Computed values

D019 Mn3Ge (uniaxial strain ε = +1.5% along [0001]) was studied in PBEsol, where its magnetic moment equals 1.12 μB/atom. Experiment gives unstrained Mn3Ge (D0_22, I4/mmm) a saturation moment per atom of 0.23 μB (298 K, composition Mn3.4Ge). CoPd5 (#155) (P = 3 GPa) was studied in MS-PBEl, where its magnetic moment equals 0.67 μB/atom. Ni (Fm-3m) was studied in LDA (VWN), where its magnetic moment equals 0.61 μB/atom. As measured, it has a saturation moment per atom of 0.616 μB (fcc, ground state, T = 0). Rh2Co3PtAl2 (Pmmm) was studied in PBEsol, where its magnetic moment equals 0.64 μB/atom. Mn2FeCoC4 (I-4) (on the lattice of Mn2FeCoN4) was studied in PBEsol, where its magnetic moment equals 0.12 μB/atom. hexagonal Mn5Ge3 (biaxial ε∥ = +2.4%, (0001) plane) was studied in TM, where its magnetic moment equals 1.72 μB/atom. Measurements on unstrained Mn5Ge3 (D8_8, P63/mcm) find a saturation moment per atom of 1.56 μB (0 K). Within LDA, CrIr2Ni9 (P4/mmm) is found to have a magnetic moment of 0.19 μB/atom. Ru3Ir3Co (Cm) (spins parallel) was studied in BLYP, where its magnetic moment equals 0.26 μB/atom. Fe3Pt12Al (#123) (biaxial ε∥ = +2.25%, (001) plane) was studied in r2SCAN, where its magnetic moment equals 0.33 μB/atom. Within r²SCAN+rVV10, Co2SbO6 (#162) is found to have a magnetic moment of 0.11 μB/atom. Within r2SCAN, neptunium monosulfide (NpS) (#225) is found to have a magnetic moment of 2.04 μB/atom. HfFe4Pd (#216) was studied in PBEsol, where its magnetic moment equals 1.27 μB/atom. MnAt2 (C2/m) was studied in r²SCAN+D3(BJ), where its magnetic moment equals 0.00 μB/atom. Cs2RbFe2F7 (#139) was studied in PBE+U, where its magnetic moment equals 0.00 μB/atom. Within HSE06, V2CrTe6 (#12) is found to have a magnetic moment of 0.57 μB/atom. Within BEEF-vdW, AlB2-type chromium diboride (biaxial ε∥ = +1.5%, (0001) plane) is found to have a magnetic moment of 0.49 μB/atom. Within PBEsol, Ca2RuBiO6 (Fm-3m) is found to have a magnetic moment of 0.30 μB/atom. U3O8 (Cmmm) (started as C222) was studied in PBEsol+SOC (remark: doubtful), where its magnetic moment equals 0.09 μB/atom. Within r²SCAN+D3(BJ), VSn2Se6 (#12) (uniaxial strain ε = +3% along [010]) (remark: doubtful: the k-mesh, or the interpolation on it, may be too coarse) is found to have a magnetic moment of 0.13 μB/atom. Within HSEsol, Ni6In (#148) is found to have a magnetic moment of 0.68 μB/atom. Within r2SCAN, TaRhCo4 (#216) is found to have a magnetic moment of 1.20 μB/atom. Y6IrO12 (#148) was studied in LDA, where its magnetic moment equals 0.16 μB/atom. Within r²SCAN+rVV10, chromium selenide bromide (CrSeBr) (#12) (spiral order, spins rotating in 120° steps) is found to have a magnetic moment of 0.00 μB/atom. Within vdW-DF2, FeCo4Pt6Ni (#25) is found to have a magnetic moment of 1.02 μB/atom. Within r2SCAN, Co2PtMn (#47) is found to have a magnetic moment of 0.00 μB/atom. Fe4PtNi (P6/mmm) (+2% biaxial strain in the (0001) plane) was studied in LDA, where its magnetic moment equals 1.48 μB/atom. Within PBEsol, beta-manganese monoboride (FM configuration) is found to have a magnetic moment of 0.86 μB/atom. As measured, MnB (Pnma) has a saturation moment per atom of 0.96 μB (extrapolated to 0 K). Within LDA, BaMn2As2O (#123) (FM configuration) is found to have a magnetic moment of 1.02 μB/atom. CrPt9Au2 (P4/mmm) was studied in HSE06, where its magnetic moment equals 0.46 μB/atom. Within HSE06, BaEu4Y4 (#139) is found to have a magnetic moment of 3.65 μB/atom. CeRu2Sb2 (#139) was studied in PBEsol+SOC, where its magnetic moment equals 0.14 μB/atom. FeSnPb (#46) (AFM, alternating (110) planes) was studied in r²SCAN+rVV10, where its magnetic moment equals 0.00 μB/atom.